Computed values

- SiH2Cl2 adsorption on AlN(10-10) bearing Al–NH2 and N–H terminations, one per top atom, molecular adsorbate, areal density 1.08 nm⁻²: RPBE-D3//r2SCAN+rVV10 (remark: not checked against measurements; partly dissociated, with a bond stretched by over 18%) ΔE_ads (negative means binding) -0.91 eV
- adsorbed IrF6 on Ir(211) with preadsorbed F at 11.0 atoms/nm², cell cross-section 1.09 nm^2: r2SCAN+rVV10//rev-vdW-DF2 (remark: the same calculation in rev-vdW-DF2 missed its lab check on clean surfaces; the layer rearranges into a higher form than its reference, and a lower one may exist) binding energy to the surface (negative if bound) -1.37 eV
- Ru(acac)2(CO)2 adsorbed on Ru(10-15) precovered with 5.9 CO per nm², 1.69 nm² cell, acac: acetylacetonate: optB88-vdW//rev-vdW-DF2 (remark: the same calculation in rev-vdW-DF2 missed its lab check on clean surfaces) binding energy to the surface (negative if bound) -2.85 eV
- Mo(C6H6)2 adsorbed on Mo(321) precovered with 10.8 NH per nm², 1.67 nm² cell: r2SCAN+rVV10//rev-vdW-DF2 (remark: the same calculation in rev-vdW-DF2 missed its lab check on clean surfaces; an adsorbed state may be short-lived; it may split as it lands) binding energy to the surface (negative if bound) -0.73 eV
- EtSH adsorbed on GaN(0001), with H on three in four of the top Ga atoms, molecular adsorbate, areal density 0.95 nm⁻²: HSE06-D3//r2SCAN+rVV10 (remark: not checked against measurements; the slab has an unscreened polarization field) ΔE_ads (negative means binding) -1.54 eV
- CoCp(CO)2 adsorbed on Si-terminated CoSi2(111) precovered with 2.0 (Cp) per nm², cell cross-section 1.49 nm^2: rev-vdW-DF2 (remark: this method missed its lab check on clean surfaces; the search may have missed a lower arrangement of the layer) binding energy to the surface (negative if bound) -1.21 eV, change in E_ads with respect to the pristine surface (positive = less strongly bound) 0.11 eV
- Al(C2H5)2Br adsorbed on Al-terminated D023-ZrAl3(110): rev-vdW-DF2 (remark: this method missed its lab check; some starts fell apart, so it may be short-lived) binding energy to the surface (negative if bound) -1.70 eV, formation energy referenced to solid Al and gas-phase HBr, CH4 and H2 0.03 eV
- SiCl4 adsorbed on Si-terminated Mo3Si(110) precovered with 8.9 Si per nm², 1.35 nm² cell: optB88-vdW//rev-vdW-DF2 (remark: the same calculation in rev-vdW-DF2 missed its lab check on clean surfaces) binding energy to the surface (negative if bound) -0.61 eV, change in E_ads with respect to the pristine surface (positive = less strongly bound) -0.08 eV
- H2/RhAl(110) adsorption system (Al/Rh-terminated, 3.0 N(CH3)2/nm² preadsorbed), cell cross-section 1.01 nm^2: RPBE//rev-vdW-DF2 (remark: the same calculation in rev-vdW-DF2 missed its lab check on clean surfaces; it may split as it lands) binding energy to the surface (negative if bound) -0.15 eV, change in E_ads with respect to the pristine surface (positive = less strongly bound) 0.16 eV
- Mo(CO)6/β-Si3N4(0001) adsorption system, bare surface, molecular adsorbate, areal density 0.67 nm⁻²: RPA+rSE@PBEsol//r2SCAN+rVV10 (remark: not checked against measurements; the surface is metastable, as it has a lower form; at best metastable, as a reacted form is lower in r2SCAN+rVV10) ΔE_ads (negative means binding) -4.88 eV
- SiH2Cl2 on zinc-blende ZnS(110) with one H2S per top Zn, two thirds molecular and one third as SH + H, molecular adsorbate, areal density 0.82 nm⁻²: r2SCAN+rVV10 (remark: not checked against measurements) ΔE_ads (negative means binding) -0.42 eV
- RuO4 on the Ge(100)-(2×1):H surface, one H on every dimer atom, molecular adsorbate, areal density 0.78 nm⁻²: HSE06-D3//r2SCAN+rVV10 (remark: not checked against measurements; the gap nearly closes, so it's sensitive to the cell and method; at best metastable, as a reacted form is lower in r2SCAN+rVV10) ΔE_ads (negative means binding) -0.55 eV
- SiMe2(NMe2)2 adsorbed on hydroxylated bixbyite In2O3(111), with 3.4 bridging OH per nm², molecular adsorbate, areal density 0.56 nm⁻²: rev-vdW-DF2//r2SCAN+rVV10 (remark: not checked against measurements) ΔE_ads (negative means binding) -1.01 eV
- RhCp(CO)2 adsorbed on Rh(111) precovered with 7.6 CO per nm², cell cross-section 1.57 nm^2: RPBE//rev-vdW-DF2 (remark: the same calculation in rev-vdW-DF2 missed its lab check on clean surfaces) binding energy to the surface (negative if bound) -0.06 eV